gas-phase dissociation LaCp2H⁺ (rearranged) → LaCpH⁺ + Cp by ωB97M-V//ωB97X-D3(BJ) (remark: not checked against measurements) => ΔE of dissociation at 0 K 2.77 eV